Simulation summary

| Crystal | Space group | Case | Theory | Result |
|---|---|---|---|---|
| ZrOHI | R3̄m | - | MACE-MPA-0+D3(BJ) (machine-learned potential) | bulk modulus 43 GPa |
| Rb₄GaI₅ | I4 | - | HSE06 | mean electron mass 0.63 electron masses |
| SnGe₃Si₆ | I4̄m2 | -3% uniaxial strain along [110] | PBEsol | lowest optical phonon at the zone centre (negative if imaginary) 61.08 cm⁻¹ |
| Pt5SiP | P4/mmm | - | HSE06 | density of states within about 0.2 eV of the Fermi level 0.301 states/eV per atom |
| Sr₂Ir₂Zn₃Cd | Pm | - | PBEsol | volume 22.6 Å³ per atom |
| CaCdAl4 | F-43m | - | HSE06 | theoretical band gap 0.00 eV |
| Ba₂CN₂Br₂ | C2/m | - | r2SCAN+D4 | volume 26.5 Å³ per atom |
| SrCaAuGa | R3m | - | HISS+SOC | density of states within about 0.2 eV of the Fermi level 0.539 states/eV per atom; mean Fermi velocity 5.398 10⁵ m/s |
| MgCdTe₂ | P4̄m2 | -1.5% biaxial strain in the (001) plane | r²SCAN | lowest optical phonon at the zone centre (negative if imaginary) 44.91 cm⁻¹; mean lattice thermal conductivity at 300 K 6.143 W/(m K); lattice thermal conductivity across the c axis at 300 K 6.261 W/(m K); lattice thermal conductivity along the c axis at 300 K 5.907 W/(m K); mean lattice thermal conductivity at 300 K with a single isotope of each element 6.298 W/(m K) |
| CdHg₄S₃Te₂ | R3m | - | PBEsol | energy of formation -0.19 eV per atom |
| CaSb₂HfO₆ | R3 | - | HSE06 | theoretical band gap 4.46 eV |
| KGaS₂ | I4/mcm | - | HSE06 | energy of formation -1.13 eV per atom |
| ZrIr₂Cu | P4/mmm | - | PBEsol | lowest optical phonon at the zone centre (negative if imaginary) 123.4 cm⁻¹; resistivity from phonons at 300 K (in the basal plane) 16.66 μΩ cm; resistivity from phonons at 300 K (along c) 32.15 μΩ cm; electron-phonon coupling constant λ 0.327; electrons' mean free path at 300 K 7.311 nm |
| Rh2AgSn | Fm-3m | - | r2SCAN-L | volume 16.2 Å³ per atom |
| GaAl₃N₃As | Amm2 | - | r²SCAN | density of states within about 0.2 eV of the Fermi level 0.070 states/eV per atom |
| ZnCAs₂ | R3̄m | - | PBEsol+D3(BJ) | energy of formation 0.93 eV per atom |